crystal	system	theory	remark	result
loss of one Cl atom from adsorbed SiCl3N(CH3)2 to the Co/Si-terminated CoSi2(110) surface, leaving SiCl2N(CH3)2* and Cl*	-	harmonic transition-state theory on rev-vdW-DF2	this method missed its lab check on barriers	lg(k_fwd/s⁻¹) at 200 °C 7.1; lg(k_fwd/s⁻¹) at 300 °C 7.8; lg(k_fwd/s⁻¹) at 400 °C 8.3; log10 of the reverse rate coefficient in s⁻¹ per surface site at 300 °C, for unit coverages of the reacting species 0.6; log10 of the reactive uptake coefficient per gas-surface collision at T = 300 °C -3.8
rearranged form of amorphous Si3N4 with NH2 and NH	recoil ejection of H from the surface, kick along the outward normal to the H atom, which has 1 H-N bond to the surface and is outermost, 1.16 nm² cell at 0 K	RPBE on r2SCAN geometries	not checked against measurements; a learned potential made the glass	neutral H removal energy at frozen geometry 5.04 eV
amorphous oxide with a metal composition of In:Ga:Zn = 1:1:4	O atom (bonded to 1 In and 3 Zn; 3.44 Å from the defect) at interstitial H (charge +1; as a hydroxyl; nearest metals Ga at 2.5 Å, Zn at 2.5 Å, Zn at 2.5 Å, Zn at 2.6 Å and Zn at 2.9 Å)	DFT (r2SCAN)	not checked against measurements; a learned potential made the glass; without the cell's charged background, about 0.2 eV higher per unit of positive charge; with the core hole its sign may differ	initial-state oxygen 1s core-electron binding energy minus its mean value in the film without defects -0.24 eV; initial-state O 1s core-level binding energy shift relative to the same atom in the defect-free structure 0.01 eV
isolated system of one neutral aluminum atom and one neutral copper atom	lowest electronic state found, head-on collision, by centre-of-mass energy	scalar-relativistic ωB97M-V	not checked against measurements	closest-approach distance at 1000 eV 0.4517 Å; closest-approach distance at 3000 eV 0.2995 Å
OH-terminated amorphous SiO2 (4.1 OH nm⁻²)	reaction C3H9OSi* + H* → C3H10OSi at a full inhibitor layer of (dimethylamino)trimethylsilane (bound by SiMe3(NMe2) + H* → SiC3H9* + C2H7N; 2.8 per nm²), 1.45 nm² cell	transition-state theory on rev-vdW-DF2//r2SCAN+rVV10	r2SCAN+rVV10 missed its lab check on layers' densities and losses; a lower path may exist; an unconfirmed saddle; one patch of a glass that a learned potential made; the slab has a lower form; with estimated vibrations	forward Arrhenius activation energy at 250 °C 1.44 eV; log10 of the forward rate coefficient in s⁻¹ at 250 °C -0.4; log10 of the reverse rate constant in s⁻¹ at 250 °C 10.9
fluorinated α-phase Al2O3(0001) with 10.2 F per square nanometre	ligand transfer F* + AlCl(CH3)2 → CH3* + AlFCl(CH3), which hands CH3 to a top Al atom (originally bonded to 2 O and 2 F), 1.37 nm² cell	r2SCAN+rVV10	the starting site has a lower form	zero-point correction to the activation barrier from the adsorbed state 0.00 eV; ZPE correction to the transition-state energy (vs. separated reactants) 0.04 eV; zero-point energy change upon adsorption prior to reaction 0.04 eV; reaction ZPE change, ΔZPE_rxn (separated products minus separated reactants) 0.01 eV
surface reaction CCHCC_ads → CHC_ads + C2_ads over Ir(211)	-	non-spin-polarized r2SCAN+rVV10//rev-vdW-DF2	the same calculation in rev-vdW-DF2 missed its lab check; these minima needn't be the lowest	forward activation energy from the local minimum immediately preceding the transition state 0.587 eV; reverse activation barrier from the local minimum immediately after the transition state 0.829 eV
Al solute at the Σ7(21-30)[0001] STGB in hcp Ru	one solute atom per 0.61 nm²	RPBE	the same calculation in r2SCAN missed its lab check	segregation energy at the preferred site with respect to the substitutional position in bulk Ru (negative = exothermic) -0.72 eV
short-circuited Hf(0001)/Pca2_1-HfO2(001)/Hf(0001) heterostructure	8 cation planes thick, hcp Hf strained to fit the film, abrupt single-domain model, polarization counted from cubic fluorite	RPBE on r2SCAN+rVV10 geometries	the same calculation in HSE06 missed its lab check; the electrode is strained by up to 5.6%	electron barrier Φe at the interface with negative bound polarization charge 1.16 eV; Φn (P pointing toward the interface) 1.58 eV; p-type Schottky barrier with polarisation pointing away from the interface 3.43 eV; hole Schottky barrier height with polarization pointing toward the interface 3.01 eV
amorphous oxide with a metal composition of In:Ga:Zn = 1:2:1	12 non-hydroxyl O atoms (those within 4 Å of the defect) at interstitial H (charge -1; as a hydroxyl; nearest metals Ga at 2.3 Å, Zn at 2.3 Å, In at 2.6 Å, Ga at 2.8 Å and Ga at 3.0 Å)	DFT (r2SCAN)	not checked against measurements; a learned potential made the glass; it may ionize in a larger cell; metals trap two of the electrons, and in HSE06 such forms are almost never as stable as charge +1; without the cell's charged background, about 0.2 eV higher per unit of positive charge	mean O 1s ΔBE (initial state, same atoms, defective minus defect-free) -0.05 eV
gaseous InMe2(SiMe3)	name: dimethyl(trimethylsilyl)indium	ωB97X-D3(BJ)	-	E_ZPE 4.959 eV
surface-bound AlHCl on aluminum-terminated Al3Ta(110)	-	r2SCAN+rVV10//rev-vdW-DF2	the same calculation in rev-vdW-DF2 missed its lab check	formation energy with respect to solid Al and gas-phase HCl -1.77 eV